According to r2SCAN + spin-orbit coupling, BaY2MnS5 in I4/mcm has a magneto-crystalline anisotropy energy density K_MCA of 0.023 MJ/m³ and a MAE of 0.030 meV per magnetic atom. According to r2SCAN+rVV10, RbAuTe in Pmma has a V_zz at the Au nucleus of -41.8 ×10²¹ V/m² and an Au quadrupolar asymmetry parameter η_Q of 0.47. At the r2SCAN with HSE06 band edges level, N on O's site in P2O5 in Fdd2 (site 16b at 0.07 0.36 0.47, in the growth that favours it most) (remark: further charges may be stable) shows a formation energy for E_F in the middle of the band gap of 1.38 eV. According to r2SCAN+rVV10 with HSE06 band edges, Fm-3m PbS(110) on I41/amd HfSiO4(100) (remark: this method missed its lab check) has a conduction band discontinuity ΔE_c (positive if higher in PbS) of -3.35 eV. At the r2SCAN+rVV10 level, I41md NbAs(001) on P42/mnm MgF2(100) (remark: this method failed a lab check: work of separation) shows an ideal work of separation of 0.22 J/m². At the r2SCAN + spin-orbit coupling level, Ba2CdUO6 in Fm-3m (remark: The undoped crystal's own electrons and holes change the coefficient by 10 μV/K or more up to 10¹⁹ per cm³ at 900 K, and the second set's often at heavier doping and lower temperature too. Those values, of which some even have their sign reversed, hang on the gap, and on giving electrons and holes the same relaxation time. r2SCAN usually makes a gap too narrow. HSE06 gives these bands a gap of 3.32 eV; The electrons are so heavy that they may hop rather than move in bands, which the calculation assumes) shows a Seebeck coefficient at zero doping and T = 900 K of 1032 μV/K. At the r2SCAN with HSE06 band edges level, La_Ba in Na2Ba2UO2S4 in P-1 (in the growth regime where the defect forms most readily) (remark: further charges may be stable) shows a formation energy for E_F in the middle of the band gap of 0.17 eV. At the GW (G₀W₀@r2SCAN) level, CuInSiS4 in I-4 shows a calculated smallest valence-to-conduction band separation at the same k-point of 2.87 eV, a quasiparticle residue at the top of the valence band of 0.71, a QP renormalization factor Z_CBM of 0.79, a calculated E_g (with SOC) of 2.83 eV and a calculated minimum vertical band gap in the presence of SOC of 2.84 eV.